## cubic Tb4MgIr in No. 216
r²SCAN results
nearest neighbours (Tb–Ir): 2.82 Å
nearest neighbours (Mg–Mg): 3.07 Å
nearest neighbours (Tb–Mg): 3.33 Å

## tetragonal Pd2CuSn in No. 123
r²SCAN results
nearest neighbours (Pd–Cu): 2.77 Å
nearest neighbours (Pd–Sn): 2.77 Å

## Na2CaRuCl8 in P2/m
r²SCAN+rVV10 results
nearest neighbours (Ru–Cl): 2.31 Å
nearest neighbours (Ca–Cl): 2.61 Å
nearest neighbours (Na–Cl): 2.64 Å

## rhombohedral PmBN2 in No. 167
r²SCAN results
nearest neighbours (B–N): 1.46 Å
nearest neighbours (Pm–N): 2.49 Å

## orthorhombic BaAu5Ga2 in No. 62
r²SCAN results
nearest neighbours (Au–Ga): 2.53 Å
nearest neighbours (Ba–Au): 3.37 Å

## hexagonal Zr6MnSe2 in No. 189
r²SCAN results
nearest neighbours (Zr–Mn): 2.60 Å
nearest neighbours (Zr–Se): 2.87 Å

## orthorhombic V12PtAl3 in No. 47
r²SCAN results
nearest neighbours (V–V): 2.31 Å
nearest neighbours (V–Al): 2.64 Å
nearest neighbours (V–Pt): 2.65 Å

## tetragonal TiMnRhGa in No. 119
r²SCAN results
nearest neighbours (Mn–Ga): 2.65 Å
nearest neighbours (Ti–Mn): 2.65 Å
nearest neighbours (Ti–Rh): 2.65 Å

## tetragonal Ta3Ga2 in No. 127
r²SCAN results
nearest neighbours (Ga–Ga): 2.44 Å
nearest neighbours (Ta–Ga): 2.60 Å

## K2SnHBr5 in Cmc21
r²SCAN+rVV10 results
nearest neighbours (H–Br): 1.45 Å
nearest neighbours (Sn–Br): 2.86 Å
nearest neighbours (K–Br): 3.19 Å

## hexagonal Ba5InGa5 in No. 187
r²SCAN results
nearest neighbours (Ga–Ga): 2.59 Å
nearest neighbours (Ba–Ga): 3.54 Å
nearest neighbours (Ba–Ba): 3.56 Å
nearest neighbours (Ba–In): 3.58 Å

## orthorhombic Pd8GaSb2 in No. 71
r²SCAN results
nearest neighbours (Pd–Ga): 2.58 Å
nearest neighbours (Pd–Sb): 2.63 Å

## orthorhombic LaWC2 in No. 62
r²SCAN results
nearest neighbours (W–C): 1.95 Å
nearest neighbours (La–C): 2.59 Å

## tetragonal SrPd2SnBi in No. 129
r²SCAN results
nearest neighbours (Pd–Sn): 2.69 Å
nearest neighbours (Pd–Bi): 2.74 Å
nearest neighbours (Sr–Bi): 3.55 Å

## tetragonal V14Cr in No. 136
r²SCAN results
nearest neighbours (V–V): 2.37 Å
nearest neighbours (V–Cr): 2.46 Å

## tetragonal Ti5NbNi4 in No. 123
r²SCAN results
nearest neighbours (Ti–Ni): 2.51 Å
nearest neighbours (Ti–Nb): 2.91 Å

## tetragonal Hf2ZrP2 in No. 127
r²SCAN results
nearest neighbours (Hf–P): 2.67 Å
nearest neighbours (Zr–P): 2.70 Å

## orthorhombic MgPtZn2 in No. 62
r²SCAN results
nearest neighbours (Pt–Zn): 2.55 Å
nearest neighbours (Mg–Pt): 2.65 Å

## tetragonal Hf2PdCu3 in No. 99
r²SCAN results
nearest neighbours (Cu–Cu): 2.67 Å
nearest neighbours (Hf–Cu): 2.67 Å
nearest neighbours (Pd–Cu): 2.74 Å

## monoclinic AgCu4(AsO4)3 in No. 15
r²SCAN+U results
nearest neighbours (As–O): 1.68 Å
nearest neighbours (Cu–O): 1.91 Å
nearest neighbours (Ag–O): 2.49 Å

## C18H18N4O6 in P1
r²SCAN+rVV10 results
nearest neighbours (H–O): 0.98 Å
nearest neighbours (H–N): 1.02 Å
nearest neighbours (C–H): 1.08 Å
nearest neighbours (C–O): 1.23 Å
nearest neighbours (O–N): 1.23 Å
nearest neighbours (C–N): 1.28 Å

## rhombohedral Cs2Ni3RhF12 in No. 166
r²SCAN+U results
nearest neighbours (Ni–F): 1.94 Å
nearest neighbours (Rh–F): 1.95 Å
nearest neighbours (Cs–F): 3.09 Å

## orthorhombic FeAl2 in No. 62
r²SCAN results
nearest neighbours (Fe–Al): 2.47 Å

## monoclinic TaNb2S6 in No. 12
r²SCAN+rVV10 results
nearest neighbours (Nb–S): 2.44 Å
nearest neighbours (Ta–S): 2.45 Å

## Ba4NiZn3 in Pmm2
r²SCAN results
nearest neighbours (Ni–Zn): 2.45 Å
nearest neighbours (Zn–Zn): 2.62 Å
nearest neighbours (Ba–Ni): 3.07 Å
nearest neighbours (Ba–Zn): 3.30 Å

## Ba2MgIn7 in P-4m2
r²SCAN results
nearest neighbours (In–In): 2.84 Å
nearest neighbours (Mg–In): 2.96 Å
nearest neighbours (Ba–In): 3.73 Å

## tetragonal Ca2IrInC in No. 123
r²SCAN results
nearest neighbours (Ir–C): 1.94 Å
nearest neighbours (Ca–C): 2.57 Å
nearest neighbours (Ca–In): 3.22 Å

## tetragonal BiSc2O2 in No. 139
r²SCAN results
nearest neighbours (Sc–O): 2.08 Å
nearest neighbours (Bi–Sc): 3.41 Å

## NaNbO2F2 in P21/c
r²SCAN results
nearest neighbours (Nb–O): 1.82 Å
nearest neighbours (Nb–F): 2.01 Å
nearest neighbours (Na–F): 2.24 Å

## orthorhombic CeSeS in No. 71
r²SCAN results
nearest neighbours (Se–Se): 2.70 Å
nearest neighbours (Ce–S): 2.78 Å

## tetragonal Y2ZrPd9 in No. 123
r²SCAN results
nearest neighbours (Pd–Pd): 2.80 Å
nearest neighbours (Zr–Pd): 2.80 Å
nearest neighbours (Y–Pd): 2.87 Å

## monoclinic CuMn5O12 in No. 12
r²SCAN+U+rVV10 results
nearest neighbours (Cu–O): 1.85 Å
nearest neighbours (Mn–O): 1.89 Å